At the r²SCAN level, ZnAl2GeN4 in I-42m (temperature: 300) shows a largest principal value of the r2SCAN BTE lattice thermal conductivity tensor at 300 K of 81.80 W/m-K, a directionally averaged lattice thermal conductivity κ$_l$ at 300 K for a monoisotopic composition (Peierls–Boltzmann equation, r2SCAN) of 86.59 W/m-K, a 4-phonon to total scattering rate ratio for heat-carrying modes (phonon BTE, r2SCAN, 300 K) of 2.8 %, a phonon mean-free-path at a normalised accumulated thermal conductivity of 0.5 at 300 K (Peierls–Boltzmann equation, r²SCAN) of 333.9 nm, a lattice thermal conductivity along the a axis at 300 K from the Boltzmann transport equation with r2SCAN of 81.80 W/m-K and a lattice thermal conductivity along the b axis at 300 K (BTE, r2SCAN) of 81.80 W/m-K.

At the HSE level, rhombohedral WAl$_4$Sc$_2$O$_{12}$ in R$\bar{3}$ shows a computed direct band gap of 4.61 eV and a computed band gap including spin-orbit coupling of 4.32 eV.

At the r2SCAN+U level, orthorhombic V$_2$PbO$_5$ in Pmmn shows a maximum atomic magnetic moment μ$_{max}$ of 0.72 μ_B, a magnetic polarization J of 0.00 T and a lowest energy among non-FM spin configurations, referenced to FM of -8 meV per magnetic atom.

At the DD-r2SCANH with spin-orbit coupling level, rhombohedral RuFe$_3$S$_8$ in R$\bar{3}$ shows a DD-r²SCANH E$_g$(min. direct) − E$_g$(fundamental) of 0.12 eV.

At the r²SCAN level, the (031) surface of KNa5(O2)3 in Amm2 shows a γ$_{surf}$ of 0.55 J/m^2.

According to rev-vdW-DF2, Na2N in Cmm2 has a ΔH$_f$ of -0.01 eV atom⁻¹.

At the GGA-PBEsol level, tetragonal Mo$_2$Si$_3$ in I4/mmm shows a magnetic moment of 0.00 μ_B/atom.

At the Boltzmann equation in r2SCAN level, half-Heusler SnPtTh (temperature: 300) shows an average κ$_L$ (r2SCAN, 300 K) of 4.1 W/m-K, a lattice contribution to the thermal conductivity along the least conducting axis at 300 K, calculated by solving the BTE with the r²SCAN functional of 4.10 W/m-K, a ratio of κ$_L$ in the most conductive direction to that in the least conductive at 300 K (Boltzmann transport, r²SCAN) of 1.00, a r2SCAN BTE mode-averaged phonon linewidth normalized by frequency at 300 K of 1.20 % and a fractional contribution of intermode tunnelling to κ$_{ph}$ at T = 300 K from the phonon Boltzmann equation in r2SCAN of 2.00 %.